Compound, Space group, System, observed, Method, Result
B2 nickel monoaluminide, -, "iridium at the aluminum position, 1 of 16 replaced", -, DFT-r2SCAN, "a-axis lattice constant 2.868 Å; doped-site bond distance d_avg, averaged over the 8 nearest neighbours 2.561 Å; ΔV_atom/V_atom 0.483 %"
rock-salt lead monoselenide, "Fm-3m, no. 225", "tantalum at the lead position, 1 of 16 replaced", -, DFT-r2SCAN, "a-axis lattice constant 6.137 Å; doped-site bond distance d_avg, averaged over the 6 nearest neighbours 2.736 Å; ΔV_atom/V_atom -1.972 %"
TaSnSSe3, "Pm, no. 6", -, -, r²SCAN+D3(BJ), a-axis lattice constant 6.022 Å; cell length b 3.630 Å; unit cell dimension c 6.717 Å; theoretical density 6.432 g/cm3; ⟨dNN⟩ 2.562 Å; conventional unit-cell parameter β 91.12 deg
VRh3, Pm-3m, -, a = 3.795 Å (L1_2), DFT-r2SCAN, a-axis lattice constant 3.779 Å
Ga4BNP4, "R3m, no. 160", "lead at the gallium position (site 4 of 4), 1 of 12 replaced", -, DFT-r2SCAN, "a-axis lattice constant 3.646 Å; unit cell dimension c 44.70 Å; doped-site bond distance d_avg, averaged over the 4 nearest neighbours 2.555 Å; ΔV_atom/V_atom 2.993 %"
BaTa6O16, "Amm2, no. 38", -, -, DFT-HSE06, a-axis lattice constant 3.872 Å; cell length b 10.29 Å; unit cell dimension c 15.10 Å
Sr2PdCu3Sn4, "C222, no. 21", "zirconium at the strontium position, 1 of 6 replaced", -, DFT-r2SCAN, "a-axis lattice constant 6.378 Å; cell length b 6.377 Å; unit cell dimension c 10.78 Å; doped-site bond distance d_avg, averaged over the 18 nearest neighbours 3.513 Å; ΔV_atom/V_atom -2.351 %"
1T-palladium diselenide, "P-3m1, no. 164", -, "PdSe2 (distorted pyrite-type orthorhombic, Pbca): density = 6.77 g/cm³", r²SCAN+D3(BJ), a-axis lattice constant 3.747 Å; unit cell dimension c 4.881 Å; theoretical density 7.397 g/cm3; ⟨dNN⟩ 2.521 Å; mean spacing of neighbouring layers 4.881 Å
Y4Au3Al, "Pmm2, no. 25", -, -, DFT-r2SCAN, a-axis lattice constant 3.775 Å; cell length b 4.569 Å; unit cell dimension c 11.17 Å
Cu2ZnSiSSe3, "Cm, no. 8", -, -, DFT-r2SCAN, a-axis lattice constant 7.670 Å; cell length b 7.733 Å; unit cell dimension c 6.655 Å
Gd2O3, Ia-3, "K substituting for Gd (site 1 of 2), 1 in 16", -, DFT-PBEsol, "a-axis lattice constant 10.75 Å; doped-site bond distance d_avg, averaged over the 6 nearest neighbours 2.615 Å; ΔV_atom/V_atom 0.859 %"
Np2Rh2In, "P4/mbm, no. 127", -, -, DFT-PBEsol, a-axis lattice constant 7.468 Å; unit cell dimension c 3.562 Å; theoretical density 13.28 g/cm3; ⟨dNN⟩ 2.774 Å; separation of the closest pair of atoms 2.750 Å
Ru5Al6, C2/m, -, -, DFT-r2SCAN, a-axis lattice constant 7.324 Å; cell length b 12.47 Å; unit cell dimension c 4.177 Å
CdZn4SeTe4, "R3m, no. 160", -, -, DFT-HSE06, a-axis lattice constant 4.339 Å; unit cell dimension c 53.38 Å; theoretical density 5.513 g/cm3; ⟨dNN⟩ 2.624 Å; separation of the closest pair of atoms 2.470 Å
MgNi6Ga8, "R-3, no. 148", -, -, DFT-r2SCAN, a-axis lattice constant 7.036 Å; unit cell dimension c 14.50 Å; theoretical density 7.487 g/cm3; ⟨dNN⟩ 2.415 Å; separation of the closest pair of atoms 2.407 Å
HgZn7S7Te, Pm, "In substituting for Zn (site 7 of 7), 1 in 14", -, DFT-r2SCAN, "a-axis lattice constant 6.883 Å; cell length b 3.920 Å; unit cell dimension c 12.98 Å; doped-site bond distance d_avg, averaged over the 4 nearest neighbours 2.606 Å; ΔV_atom/V_atom 2.408 %"